Calculated properties

compound & space group & case & functional & r2SCAN-calculated energy of nondissociative adsorption of CH$_4$ [eV] \\
\hline
La$_3$ZnSi$_3$ & Cmcm, no. 63 & (010) surface plane & r²SCAN & -0.18 \\
Ba$_3$MnNb$_2$O$_9$ & P$\bar{3}$m1, no. 164 & (01$\bar{1}$2) surface plane & r²SCAN & -0.16 \\
A15 Nb$_3$Bi & - & (100) surface plane & r²SCAN & -0.18 \\
YHgIn & P6$_3$mc, no. 186 & (10$\bar{1}$2) surface plane & r²SCAN & -0.27 \\
ε-In$_2$S$_3$ & - & (0001) surface plane & r²SCAN & -0.07 \\
chalcopyrite AgInSe2 & I-42d & (110) surface & r²SCAN & -0.12 \\
ordered InAs$_{0.75}$P$_{0.25}$ & P$\bar{4}$3m, no. 215 & (100) surface plane & r²SCAN & -0.12 \\
Sc$_2$Ir$_2$Al & Immm, no. 71 & (001) surface plane & r²SCAN & -0.17 \\
orthorhombic perovskite ScAlO$_3$ & - & (121) surface plane & r²SCAN & -0.13 \\
TaIr$_2$Zn & I4/mmm, no. 139 & (112) surface plane & r²SCAN & -0.20 \\
ferroelectric LiNbO3 & R3c & (11-20) surface & r²SCAN & -0.17 \\
YbCuAl$_2$ & R$\bar{3}$m, no. 166 & (10$\bar{1}$1) surface plane & r²SCAN & -0.23 \\
alpha′-Ga$_2$S$_3$ & Cc, no. 9 & (010) surface plane & r²SCAN & -0.12 \\
Heusler Pd2HfAl & Fm-3m & (110) surface & r²SCAN & -0.35 \\
MgPt4Ag & Cmmm & (131) surface & r²SCAN & -0.10 \\
La$_4$Pt$_3$Ga & Pmm2, no. 25 & (001) surface plane & r²SCAN & -0.15 \\
A15 Nb3Sn & Pm-3n & (211) surface & r²SCAN & -0.30 \\
SmNi4Sn2 & I4/mcm & (100) surface & r²SCAN & -0.22 \\
La3Ir2Ga3 & Cmcm & (010) surface & r²SCAN & -0.15 \\
Y$_5$Si$_4$ & P2$_1$/c, no. 14 & (100) surface plane & r²SCAN & -0.19 \\
B3 MgTe & - & (110) surface plane & r²SCAN & -0.15 \\
La$_3$IrCd$_3$ & R$\bar{3}$, no. 148 & (11$\bar{2}$0) surface plane & r²SCAN & -0.15 \\
DyNiGe & Pnma, no. 62 & (101) surface plane & r²SCAN & -0.25 \\
orthorhombic Sr2Si & Pnma & (001) surface & r²SCAN & -0.13 \\
Na2InAlS4 & I-4 & (100) surface & r²SCAN & -0.19 \\
CuGa$_2$AsS$_2$ & I$\bar{4}$m2, no. 119 & (001) surface plane & r²SCAN & -0.07 \\
Sc$_6$Pd$_7$Al$_{16}$ & Fm$\bar{3}$m, no. 225 & (111) surface plane & r²SCAN & -0.21 \\
PrAuGa2 & R-3m & (01-12) surface & r²SCAN & -0.28 \\
HfAs$_2$ & Pnma, no. 62 & (210) surface plane & r²SCAN & -0.29 \\